Simulation summary

Within HSE06, V3Ru2 (space group P4/mmm, tetragonal) (remark: doubtful: it includes the strain energy of another functional's geometry) is found to have a ΔHf of -0.39 eV/atom.

CaYRhGa (space group Amm2, orthorhombic) was studied in PET-OMAD-S (machine-learned potential), where its ΔHf equals -0.60 eV/atom.

SrCaMg4O6 (space group C2/m, monoclinic) was studied in SevenNet-l3i5 (machine-learned potential), where its ΔHf equals -2.65 eV/atom.

Within r²SCAN, Zn6S5Te (space group C2, monoclinic) is found to have a ΔHf of -0.89 eV/atom.

MoRuGe (space group P-6m2, hexagonal) was studied in HSE06 (remark: doubtful: it includes the strain energy of another functional's geometry), where its ΔHf equals -0.20 eV/atom.

Within r²SCAN, BaSrPt2Al3 (space group Cm, monoclinic) is found to have a ΔHf of -0.85 eV/atom.

Within PBEsol, SrPdGa2 (space group R-3m) is found to have a ΔHf of -0.59 eV/atom.

Within HSE06, Si2CGe (space group Fmm2, orthorhombic) (remark: doubtful: it includes the strain energy of another functional's geometry) is found to have a ΔHf of 0.37 eV/atom.

Within PBEsol, Ru3Pd3Al4Ga2 (space group C2/m, monoclinic) is found to have a ΔHf of -0.74 eV/atom.

La4H8BrCl3 (space group Pm, monoclinic) was studied in rev-vdW-DF2, where its ΔHf equals -1.30 eV/atom.

Ta3MnRu2 (space group P4/mmm, tetragonal) was studied in HSE06 (remark: doubtful: it includes the strain energy of another functional's geometry), where its ΔHf equals -0.20 eV/atom.

Within PET-OMAD-S (machine-learned potential), HfPdIn (space group P-62m, hexagonal) is found to have a ΔHf of -0.58 eV/atom.

ZrPtIn (space group F-43m, cubic) was studied in SG4 (remark: doubtful: it includes the strain energy of another functional's geometry), where its ΔHf equals -0.69 eV/atom.

Cs2Mg2Zn6As3P3 (space group C2) was studied in SevenNet-l3i5 (machine-learned potential), where its ΔHf equals -0.41 eV/atom.

Y6Al2O (space group Fm-3m, cubic) was studied in SevenNet-0 (machine-learned potential), where its ΔHf equals -0.83 eV/atom.

Ni2SeTe2 (space group P-1) was studied in PET-OMat-S (machine-learned potential), where its ΔHf equals -0.16 eV/atom.

Within r²SCAN+SOC, SrMg2Rh (space group R3m, rhombohedral) (remark: doubtful: it includes the strain energy of another functional's geometry) is found to have a ΔHf of -0.23 eV/atom.

Ru6Pt (space group C2/m, monoclinic) was studied in r²SCAN (remark: doubtful: it includes the strain energy of another functional's geometry), where its ΔHf equals 0.08 eV/atom.

Ti6GaN (space group R-3, rhombohedral) was studied in LDA (remark: doubtful: it includes the strain energy of another functional's geometry), where its ΔHf equals -0.74 eV/atom.

Sn2Bi3InSe8 (space group C2/m, monoclinic) was studied in AM05 (remark: doubtful: it includes the strain energy of another functional's geometry), where its ΔHf equals -0.40 eV/atom.

Within PET-OMat-S (machine-learned potential), Ti2FeCoSb2 (space group R3m) is found to have a ΔHf of -0.54 eV/atom.

Within BEEF-vdW, Co2Cu5Al (space group Pmm2, orthorhombic) (remark: doubtful: it includes the strain energy of another functional's geometry) is found to have a ΔHf of 0.02 eV/atom.

Within r²SCAN, EuPtGe (space group P213) is found to have a ΔHf of -1.04 eV/atom.

HfFe2Ni3 (space group Imm2, orthorhombic) was studied in PET-OMat-S (machine-learned potential), where its ΔHf equals -0.21 eV/atom.

Within vdW-DF2, ScFeRuCP (space group Cmc21, orthorhombic) (remark: doubtful: it includes the strain energy of another functional's geometry) is found to have a ΔHf of -0.51 eV/atom.

VMo4Sn (space group Cmmm, orthorhombic) was studied in mBEEF (remark: doubtful: it includes the strain energy of another functional's geometry), where its ΔHf equals 0.06 eV/atom.

LiSr4Nb3O12 (space group Im-3m, cubic) was studied in SCAN (remark: doubtful: it includes the strain energy of another functional's geometry), where its ΔHf equals -3.04 eV/atom.

Within PBEsol, Hf3ZrRu4Co16 (space group P-43m, cubic) is found to have a ΔHf of -0.18 eV/atom.

Pb3SnSe3Te (space group P4mm, tetragonal) was studied in HSE06 (remark: doubtful: it includes the strain energy of another functional's geometry), where its ΔHf equals -0.51 eV/atom.

Within SevenNet-l3i5 (machine-learned potential), Ba5As2 (space group C2/c, monoclinic) is found to have a ΔHf of -0.85 eV/atom.

Within MS-PBEl, Al2PAs (space group R-3m, rhombohedral) (remark: doubtful: it includes the strain energy of another functional's geometry) is found to have a ΔHf of -0.28 eV/atom.

Within PBEsol, La3Zn2CdGa9 (space group F222, orthorhombic) (remark: doubtful: it relaxed to a cell whose proportions differ from the given one's by over 8%) is found to have a ΔHf of -0.53 eV/atom.